Formula & Space group & Case & Functional & Remark & Result & experiment \\
\hline
tetragonal Si2 Ti1 Zr2 & P4/mbm, #127 & - & r2SCAN meta-GGA & - & largest atomic moment 0.78 μB; magnetisation 0.00 T; size of the spin polarisation at Fermi level 0.00 %; lead of parallel spins over the best other order -31 meV per magnetic atom & - \\
tetragonal V3 W5 & P4/mmm, #123 & - & r2SCAN meta-GGA & - & shear modulus 99 GPa; Young's modulus 266 GPa & - \\
BaZn2O3 & Immm & - & DFT (PBEsol) & - & formation energy -1.9 eV per atom & - \\
monoclinic Hg1 La2 S4 & C2/m, #12 & - & HSE06 hybrid DFT & - & computed least direct gap 3.12 eV & - \\
A-type Y2O3 & P-3m1 & temperature: 300 & Boltzmann equation in r2SCAN & - & mean lattice thermal conductivity in r2SCAN at 300 K 5.78 W/(m K); lattice thermal conductivity in its worst direction at 300 K by the Boltzmann equation in r2SCAN 5.70 W/(m K); ratio of the best direction's lattice thermal conductivity to the worst's at 300 K by the Boltzmann equation in r2SCAN 1.02; mean width of the phonons, as a share of their frequency, at 300 K by the Boltzmann equation in r2SCAN 3.41 %; share of the lattice thermal conductivity that is tunnelling between modes at 300 K by the Boltzmann equation in r2SCAN 5.94 % & Y2O3 (bixbyite, Ia-3): thermal conductivity 13 W/(m K) (300 K) \\
orthorhombic C1 Re2 Si1 Th1 & Pnma, #62 & spin polarization neglected & r2SCAN meta-GGA & - & density 13.14 g/cm³; cohesive energy 7.20 eV/atom; states at Fermi level 0.384 per eV per atom & - \\
tetragonal Ru1 Zr3 & P4/mmm, #123 & - & r2SCAN meta-GGA & - & formation energy -0.3 eV per atom & - \\
TaWB & Cmcm & (150) surface & r2SCAN meta-GGA & - & surface energy 3.6 J/m² & - \\
cubic Li3 Nb1 S4 & P4̄3m, #215 & - & HSE06 hybrid DFT & - & computed band gap 3.8 eV & - \\
monoclinic Cu1 Na4 O3 & Cc, #9 & - & r2SCAN+U & without scattering by spins & lattice thermal conductivity along a at 300 K by the Boltzmann equation in r2SCAN+U 1.03 W/(m K); lattice thermal conductivity along b at 300 K by the Boltzmann equation in r2SCAN+U 1.14 W/(m K); lattice thermal conductivity along c at 300 K by the Boltzmann equation in r2SCAN+U 1.23 W/(m K); lattice thermal conductivity in its best direction at 300 K by the Boltzmann equation in r2SCAN+U 1.26 W/(m K); mean lattice thermal conductivity with one isotope of each element at 300 K by the Boltzmann equation in r2SCAN+U 1.14 W/(m K) & - \\
monoclinic Ag3 F6 Ni1 & P2₁/c, #14 & - & r2SCAN+U & - & density 6.16 g/cm³; energy above competing phases 12 meV/atom & - \\
orthorhombic Cu2 Ge1 Se2 Te1 & Cmc2₁, #36 & - & HSEsol & - & formation energy -0.3 eV per atom & - \\